With r2SCAN, we obtain for the (101) surface of LaScGe (Pnma, no. 62) a surface energy of 0.98 J/m2.